{"compound": "amorphous Si3N4 with 4.3 NH2 and 4.3 NH per nm²", "system": "reaction N-H* + HfCl4 → N-HfCl3* + HCl at a full inhibitor layer of methanesulfonic acid (bound by MeSO3H + NH2* → CH3SO3* + NH3; 3.4 per nm²), 1.16 nm² cell, gas at 10 Pa", "method": "transition-state theory on optB88-vdW//r²SCAN+rVV10", "remark": "not checked against measurements; its edge-sharing tetrahedra may be unusually reactive; one patch of a glass that a learned potential made; the slab has a lower form; with estimated vibrations", "log10 of the net rate per site in s⁻¹ at 150 °C, ignoring competing reactions": -14.9, "log10 of the net rate per site in s⁻¹ at 250 °C, ignoring competing reactions": -10.0, "log10 of the net rate per site in s⁻¹ at 350 °C, ignoring competing reactions": -8.3}
{"compound": "aqueous conversion of [Zr(NO3)(OH)(H2O)5]²⁺ (dodecahedral, singlet, ligand bound by 2 O) to [Zr(NO3)(OH)(H2O)6]²⁺ (dodecahedral, singlet, ligand bound by 1 O)", "system": "balanced by liquid water; ligand, in any protonation state: nitrate", "method": "LC-ωPBE-D3(BJ)/SMD//B3LYP-D4 with no outer waters", "remark": "not checked against measurements", "standard ΔG at 25 °C [kJ/mol]": 17.6}
{"compound": "gaseous SiH(OEt)2⁻", "system": "singlet, anion of: diethoxohydridosilicon", "method": "ωB97X-D3(BJ)", "vibrational zero-point energy [eV]": 4.046}
{"compound": "an isolated pair of neutral I and Au atoms", "system": "lowest electronic state found, the interaction energy over the bare nuclei's repulsion", "method": "scalar-relativistic r²SCAN", "remark": "not checked against measurements", "Coulomb screening factor for atoms 1.5 Å apart": 0.000887, "Coulomb screening factor for atoms 1.6 Å apart": 0.000581, "Coulomb screening factor for atoms 1.8 Å apart": 0.000207, "Coulomb screening factor for atoms 2 Å apart": 1.82e-05, "Coulomb screening factor for atoms 2.2 Å apart": -7.09e-05, "Coulomb screening factor for atoms 2.4 Å apart": -0.000106}